| Formula | Space group | System | Theory | Remark | Result |
|---|---|---|---|---|---|
| NiZrHf2 | No. 123 | (110) slab, 6.7 Å thick layer | HSE12 | - | work function 3.74 eV |
| Ru8Ni | No. 139 | - | DFT-r2SCAN | - | volume 13.3 Å³/atom |
| Ga2Rh2Sr | No. 139 | (100) slab, 4.3 Å thick layer | DFT-r2SCAN | - | mean distance to the nearest neighbour 2.573 Å; distance between the film's outermost nuclei 2.437 Å; shortest distance between two atoms 2.436 Å |
| tetragonal YC2 | No. 139 | O(C) center, site fraction 1/16 | DFT-r2SCAN | doubtful | mean distance from the doped site to its nearest neighbour 1.426 Å |
| alpha-TeO2 | - | Pd(Te) center, site fraction 1/8 | DFT-HSE06 | - | substitution energy 3.79 eV |
| FeAlV6N2 | No. 38 | - | DFT-r2SCAN | - | volume 11.4 Å³/atom |
| SrH4O2I2 | No. 12 | neutral O(i) center, 27-site supercell, all Δμ = 0 relative to the elemental phases | DFT-PBEsol | - | defect formation energy 0.35 eV |
| RuMoV | No. 129 | (100) slab, 4.5 Å thick layer | BEEF-vdW | doubtful | density of states within about 0.2 eV of the Fermi level 1.403 states/eV per atom |
| PdNi4Cu2 | No. 8 | - | DFT (LDA) | - | density of states within about 0.4 eV of the Fermi level 1.466 states/eV per atom; spin polarisation near the Fermi level -40.73 %; largest spin moment on one atom 0.499 μB |
| SnCd4Se5 | No. 139 | (100) slab, 4.0 Å thick layer | DFT-HSE06 | - | ionization energy 5.75 eV |
| ordered Rb0.5Cs0.5Au2As0.5P0.5 | No. 22 | - | revPBE0 | - | calculated band gap 2.37 eV |
| Cu2Rh3Y | No. 191 | - | DFT-r2SCAN | - | lattice constant a 5.216 Å; lattice constant c 4.025 Å |
| Ru4TiGe3 | No. 139 | - | DFT-PBEsol | - | calculated band gap 0.00 eV |
| Mo3Se3I | R-3 | neutral Se-on-I antisite, 28-atom cell, from the pure elements | BEEF-vdW | doubtful: it includes the strain energy of another functional's geometry | defect formation energy 0.18 eV |
| orthorhombic BeSiN2 | - | Ag(Si) center, site fraction 1/8 | DFT-HSE06 | - | substitution energy 10.71 eV |
| SnCu2Sc2 | No. 127 | - | r²SCAN+SOC | - | energy of formation -0.48 eV/atom |